First-principles data

At the r2SCAN+rVV10 level, MnK2Se2 in Ibam shows a root mean square displacement (RMSD) of K along the crystallographic a axis at 298 K of 0.163 Å, a r.m.s. amplitude of vibration of potassium parallel to the b axis at 298 K of 0.156 Å, a root-mean-square displacement of potassium along the c axis at 298 K of 0.147 Å, a root mean square displacement (RMSD) of Mn along the crystallographic a axis at 298 K of 0.127 Å, a r.m.s. amplitude of vibration of manganese parallel to the b axis at 298 K of 0.132 Å and a root-mean-square displacement of manganese along the c axis at 298 K of 0.116 Å.
According to r2SCAN+rVV10, CsSmCdTe3 in Cmcm has a root mean square displacement (RMSD) of Cd along the crystallographic a axis at 298 K of 0.129 Å, a r.m.s. amplitude of vibration of cadmium parallel to the b axis at 298 K of 0.155 Å, a root-mean-square displacement of cadmium along the c axis at 298 K of 0.120 Å, a root mean square displacement (RMSD) of Te along the crystallographic a axis at 298 K of 0.115 Å, a r.m.s. amplitude of vibration of tellurium parallel to the b axis at 298 K of 0.128 Å and a root-mean-square displacement of tellurium along the c axis at 298 K of 0.118 Å.
According to r²SCAN, MgMoO4·H2O in P-1 has a root mean square displacement (RMSD) of Mg along the crystallographic a axis at 298 K of 0.089 Å, a r.m.s. amplitude of vibration of magnesium parallel to the b axis at 298 K of 0.089 Å, a root-mean-square displacement of magnesium along the c axis at 298 K of 0.087 Å, a root mean square displacement (RMSD) of Mo along the crystallographic a axis at 298 K of 0.082 Å, a r.m.s. amplitude of vibration of molybdenum parallel to the b axis at 298 K of 0.077 Å and a root-mean-square displacement of molybdenum along the c axis at 298 K of 0.079 Å.
According to r²SCAN, In4NiLa in Cmcm has a root mean square displacement (RMSD) of In along the crystallographic a axis at 298 K of 0.099 Å, a r.m.s. amplitude of vibration of indium parallel to the b axis at 298 K of 0.097 Å and a root-mean-square displacement of indium along the c axis at 298 K of 0.105 Å.
According to r²SCAN, BaCaV2O7 in Pnma has a root mean square displacement (RMSD) of Ba along the crystallographic a axis at 298 K of 0.091 Å, a r.m.s. amplitude of vibration of barium parallel to the b axis at 298 K of 0.142 Å, a root-mean-square displacement of barium along the c axis at 298 K of 0.111 Å, a root mean square displacement (RMSD) of Ca along the crystallographic a axis at 298 K of 0.109 Å, a r.m.s. amplitude of vibration of calcium parallel to the b axis at 298 K of 0.087 Å and a root-mean-square displacement of calcium along the c axis at 298 K of 0.130 Å.
At the r²SCAN level, Au5Cs7O2 in Immm shows a root mean square displacement (RMSD) of Cs along the crystallographic a axis at 298 K of 0.189 Å, a r.m.s. amplitude of vibration of cesium parallel to the b axis at 298 K of 0.178 Å, a root-mean-square displacement of cesium along the c axis at 298 K of 0.193 Å, a root mean square displacement (RMSD) of Au along the crystallographic a axis at 298 K of 0.239 Å, a r.m.s. amplitude of vibration of gold parallel to the b axis at 298 K of 0.184 Å and a root-mean-square displacement of gold along the c axis at 298 K of 0.211 Å.
At the r2SCAN+U level, BiNiTaO6 in P42nm shows a root-mean-square displacement of bismuth along the c axis at 298 K of 0.055 Å, an rms displacement of Bi perpendicular to c at 298 K of 0.066 Å, a root-mean-square displacement of nickel along the c axis at 298 K of 0.061 Å, an rms displacement of Ni perpendicular to c at 298 K of 0.070 Å, a root-mean-square displacement of tantalum along the c axis at 298 K of 0.057 Å and an rms displacement of Ta perpendicular to c at 298 K of 0.067 Å.
At the r²SCAN level, CrAg6SiO8 in I41/amd shows a root-mean-square displacement of silver along the c axis at 298 K of 0.117 Å, an rms displacement of Ag perpendicular to c at 298 K of 0.119 Å, a root-mean-square displacement of chromium along the c axis at 298 K of 0.092 Å, an rms displacement of Cr perpendicular to c at 298 K of 0.091 Å, a root-mean-square displacement of silicon along the c axis at 298 K of 0.088 Å and an rms displacement of Si perpendicular to c at 298 K of 0.085 Å.
According to r²SCAN, La2O2(CO3) (lanthanum dioxide carbonate) in C2/c has a root mean square displacement (RMSD) of La along the crystallographic a axis at 298 K of 0.072 Å, a r.m.s. amplitude of vibration of lanthanum parallel to the b axis at 298 K of 0.072 Å, a root-mean-square displacement of lanthanum along the c axis at 298 K of 0.066 Å, a root mean square displacement (RMSD) of C along the crystallographic a axis at 298 K of 0.090 Å, a r.m.s. amplitude of vibration of carbon parallel to the b axis at 298 K of 0.090 Å and a root-mean-square displacement of carbon along the c axis at 298 K of 0.070 Å.
At the r²SCAN level, La(CN2)Cl in P21/m shows a root mean square displacement (RMSD) of La along the crystallographic a axis at 298 K of 0.085 Å, a r.m.s. amplitude of vibration of lanthanum parallel to the b axis at 298 K of 0.072 Å, a root-mean-square displacement of lanthanum along the c axis at 298 K of 0.084 Å, a root mean square displacement (RMSD) of C along the crystallographic a axis at 298 K of 0.074 Å, a r.m.s. amplitude of vibration of carbon parallel to the b axis at 298 K of 0.089 Å and a root-mean-square displacement of carbon along the c axis at 298 K of 0.090 Å.
At the r2SCAN+rVV10 level, stannite-type SnCdCu2Te4 shows a root-mean-square displacement of tellurium along the c axis at 298 K of 0.113 Å and an rms displacement of Te perpendicular to c at 298 K of 0.115 Å.
According to r2SCAN+U, BaLa3Ti4O12 in P1 has a root mean square displacement (RMSD) of Ba along the crystallographic a axis at 298 K of 0.074 Å, a r.m.s. amplitude of vibration of barium parallel to the b axis at 298 K of 0.072 Å, a root-mean-square displacement of barium along the c axis at 298 K of 0.074 Å, a root mean square displacement (RMSD) of La along the crystallographic a axis at 298 K of 0.082 Å, a r.m.s. amplitude of vibration of lanthanum parallel to the b axis at 298 K of 0.076 Å and a root-mean-square displacement of lanthanum along the c axis at 298 K of 0.078 Å.
At the r2SCAN+U level, NiScF5 in C2/c shows a root mean square displacement (RMSD) of Ni along the crystallographic a axis at 298 K of 0.069 Å, a r.m.s. amplitude of vibration of nickel parallel to the b axis at 298 K of 0.075 Å, a root-mean-square displacement of nickel along the c axis at 298 K of 0.074 Å, a root mean square displacement (RMSD) of Sc along the crystallographic a axis at 298 K of 0.069 Å, a r.m.s. amplitude of vibration of scandium parallel to the b axis at 298 K of 0.076 Å and a root-mean-square displacement of scandium along the c axis at 298 K of 0.085 Å.
According to r2SCAN+rVV10, Y2BaTe4 in Pnma has a root mean square displacement (RMSD) of Ba along the crystallographic a axis at 298 K of 0.117 Å, a r.m.s. amplitude of vibration of barium parallel to the b axis at 298 K of 0.101 Å, a root-mean-square displacement of barium along the c axis at 298 K of 0.114 Å, a root mean square displacement (RMSD) of Y along the crystallographic a axis at 298 K of 0.107 Å, a r.m.s. amplitude of vibration of yttrium parallel to the b axis at 298 K of 0.098 Å and a root-mean-square displacement of yttrium along the c axis at 298 K of 0.101 Å.
According to r2SCAN+U, CoAl4B2O10 in P21/c has a root mean square displacement (RMSD) of B along the crystallographic a axis at 298 K of 0.059 Å, a r.m.s. amplitude of vibration of boron parallel to the b axis at 298 K of 0.052 Å, a root-mean-square displacement of boron along the c axis at 298 K of 0.059 Å, a root mean square displacement (RMSD) of O along the crystallographic a axis at 298 K of 0.061 Å, a r.m.s. amplitude of vibration of oxygen parallel to the b axis at 298 K of 0.058 Å and a root-mean-square displacement of oxygen along the c axis at 298 K of 0.059 Å.
According to r2SCAN+U, VNaO2 in C2/m has a root mean square displacement (RMSD) of O along the crystallographic a axis at 298 K of 0.072 Å, a r.m.s. amplitude of vibration of oxygen parallel to the b axis at 298 K of 0.067 Å and a root-mean-square displacement of oxygen along the c axis at 298 K of 0.073 Å.
According to r²SCAN, Be2GeSiP4 in I-4 has a root-mean-square displacement of phosphorus along the c axis at 298 K of 0.072 Å and an rms displacement of P perpendicular to c at 298 K of 0.072 Å.
At the r2SCAN+U level, Mn2Mo3O8 in P63mc shows a root-mean-square displacement of manganese along the c axis at 298 K of 0.070 Å, an rms displacement of Mn perpendicular to c at 298 K of 0.079 Å, a root-mean-square displacement of molybdenum along the c axis at 298 K of 0.063 Å, an rms displacement of Mo perpendicular to c at 298 K of 0.055 Å, a root-mean-square displacement of oxygen along the c axis at 298 K of 0.077 Å and an rms displacement of O perpendicular to c at 298 K of 0.074 Å.
At the r²SCAN level, SrSi7N10 in Pc shows a root mean square displacement (RMSD) of Sr along the crystallographic a axis at 298 K of 0.136 Å, a r.m.s. amplitude of vibration of strontium parallel to the b axis at 298 K of 0.100 Å, a root-mean-square displacement of strontium along the c axis at 298 K of 0.168 Å, a root mean square displacement (RMSD) of Si along the crystallographic a axis at 298 K of 0.055 Å, a r.m.s. amplitude of vibration of silicon parallel to the b axis at 298 K of 0.055 Å and a root-mean-square displacement of silicon along the c axis at 298 K of 0.052 Å.
According to r²SCAN, ZrYO3 in C2 has a root mean square displacement (RMSD) of Y along the crystallographic a axis at 298 K of 0.061 Å, a r.m.s. amplitude of vibration of yttrium parallel to the b axis at 298 K of 0.063 Å, a root-mean-square displacement of yttrium along the c axis at 298 K of 0.061 Å, a root mean square displacement (RMSD) of Zr along the crystallographic a axis at 298 K of 0.060 Å, a r.m.s. amplitude of vibration of zirconium parallel to the b axis at 298 K of 0.061 Å and a root-mean-square displacement of zirconium along the c axis at 298 K of 0.070 Å.
At the r²SCAN level, anticotunnite dilithium oxide shows a root mean square displacement (RMSD) of Li along the crystallographic a axis at 298 K of 0.110 Å, a r.m.s. amplitude of vibration of lithium parallel to the b axis at 298 K of 0.115 Å, a root-mean-square displacement of lithium along the c axis at 298 K of 0.111 Å, a root mean square displacement (RMSD) of O along the crystallographic a axis at 298 K of 0.080 Å, a r.m.s. amplitude of vibration of oxygen parallel to the b axis at 298 K of 0.085 Å and a root-mean-square displacement of oxygen along the c axis at 298 K of 0.085 Å.
At the r2SCAN+U level, Cs2UCl6 in P-3m1 shows a root-mean-square displacement of cesium along the c axis at 298 K of 0.197 Å, an rms displacement of Cs perpendicular to c at 298 K of 0.184 Å, a root-mean-square displacement of uranium along the c axis at 298 K of 0.156 Å, an rms displacement of U perpendicular to c at 298 K of 0.131 Å, a root-mean-square displacement of chlorine along the c axis at 298 K of 0.197 Å and an rms displacement of Cl perpendicular to c at 298 K of 0.190 Å.
At the r²SCAN level, Sr2NaIO6 in P21/c shows a root mean square displacement (RMSD) of Na along the crystallographic a axis at 298 K of 0.092 Å, a r.m.s. amplitude of vibration of sodium parallel to the b axis at 298 K of 0.092 Å, a root-mean-square displacement of sodium along the c axis at 298 K of 0.091 Å, a root mean square displacement (RMSD) of Sr along the crystallographic a axis at 298 K of 0.091 Å, a r.m.s. amplitude of vibration of strontium parallel to the b axis at 298 K of 0.095 Å and a root-mean-square displacement of strontium along the c axis at 298 K of 0.090 Å.
According to r²SCAN, Al4InCuS8 in R3m has a root-mean-square displacement of sulfur along the c axis at 298 K of 0.082 Å and an rms displacement of S perpendicular to c at 298 K of 0.081 Å.